With r2SCAN+rVV10, we obtain for RuOCl2 [Immm] (at 600 K) (remark: These force constants put the top of the spectrum at 860 cm⁻¹, where frozen waves give 912, so the fit is doubtful) a phonon thermal conductivity (κ_ph) of 21 W/m-K, a κ_L (isotopically pure) of 22 W/m-K, a κ_L at 100 nm grain size of 14 W/m-K, a phonon thermal diffusivity D_ph of 9.6 mm²/s, a C_V/V of 2.16 MJ/(m³ K) and a heat-capacity-weighted anharmonic linewidth (% of frequency) of 1.5.
With r2SCAN+rVV10, we obtain for Ga2SeS2 [I41md] (at 300 K) a phonon thermal conductivity (κ_ph) of 4.3 W/m-K, a κ_L (isotopically pure) of 4.4 W/m-K, a κ_L at 100 nm grain size of 2.1 W/m-K, a phonon thermal diffusivity D_ph of 2.8 mm²/s, a C_V/V of 1.54 MJ/(m³ K) and a heat-capacity-weighted anharmonic linewidth (% of frequency) of 1.3.
Calculations on Na3La9O3(BO3)8 [P-62m] (at 600 K) with r2SCAN yield a phonon thermal conductivity (κ_ph) of 1.4 W/m-K, a κ_L (isotopically pure) of 1.5 W/m-K, a κ_L at 100 nm grain size of 1.3 W/m-K, a phonon thermal diffusivity D_ph of 0.50 mm²/s, a C_V/V of 2.86 MJ/(m³ K) and a heat-capacity-weighted anharmonic linewidth (% of frequency) of 7.2.
With r2SCAN, we obtain for SrBiSbO6 [P-31c] (at 300 K) a κ_L,a of 8.2 W/m-K, a phonon thermal conductivity along b of 8.2 W/m-K and a lattice thermal conductivity along the c axis of 3.5 W/m-K.